First-principles data

According to an optimally tuned hybrid (PBE-based), ZnIn2SnO6 [Ibca] has a SR exact-exchange weight from optimal tuning of 22.8 % and a spatial spread of the Wannier orbital on which the hybrid functional is tuned of 1.30 Å².
At the r2SCAN+rVV10 level, Hg3Cd8OsTe12 [P1] shows a formation enthalpy of -0.25 eV atom⁻¹.
According to r2SCAN+rVV10, the (100) surface of BiSc8S4 [I4/m] has a surface energy of 1.09 J m-2.
At the r²SCAN level, a dilute Si solute in ordered Hf0.25Zr0.75C [Pm-3m] shows a solution energy of Si of 1.51 eV, a dissolution energy of silicon at saturation of 2.76 eV and a change in supercell volume due to one Si atom of 12.0 Å³.
According to r²SCAN, the (103) MgPd2Al surface [P4/mmm] has a surface energy of 1.42 J m-2.
At the r2SCAN+rVV10 level, the (211) BaTl8 surface [I4/mmm] shows a work function of 3.43 eV.
According to r²SCAN, the (111) La2InTe surface [Cmcm] has a work function of 3.13 eV.
At the r²SCAN level, a dilute S solute in ordered Hf0.5Zr1.5C [P-3m1] shows a C-site substitutional solution enthalpy of S of -3.39 eV, a C-site substitutional solution enthalpy of S at solute saturation of 0.60 eV and a ΔV per S-for-C substitution of 6.0 Å³.
According to r²SCAN, a neutral Ga vacancy defect (Vac_Ga) in BaMnGaF7 [C2/c] (in the gallium-rich limit) has a formation energy E_f of 5.42 eV.
According to r²SCAN, Sc4As3Se [Cmmm] has a surface energy of the most stable facet and termination of 0.59 J m-2 and a work function of the most stable termination of the lowest-energy surface of 3.36 eV.
According to DFT-LDA, the (111) Sc3Ir4Zn surface [P4/mmm] has a work function of 4.40 eV.
According to BEEF-vdW, on RPBE's structures, the (100) ScCu3 surface [Pm-3m] has an energy of adsorption Ead of sulfur at the BEEF-vdW level of -3.89 eV.
According to r²SCAN, the (012) facet of LaSbO4 (lanthanum orthoantimonate) [P21/c] has a surface energy of 1.06 J m-2.
At the the study of adsorption in the RPA (on RPBE's orbitals and structures) level, the (101) ScZr2N3 surface [Immm] shows an E_top − E_other for CO (RPA, most favorable other site) of -0.12 eV.
According to r2SCAN+U, Mg7MnMo16O32 [I-42m] has a mean atomic volume of 12.2 Å^3/atom.
According to the study of doping limits (r2SCAN, against HSE06's band edges), CdIn2GeN4 [Pmn21] has a VBM-referenced Fermi energy at the hole-doping limit of 2.21 eV, an n-type doping limit (E_CBM − EF) of -1.68 eV and a larger of the n-type and p-type doping limits of 2.21 eV.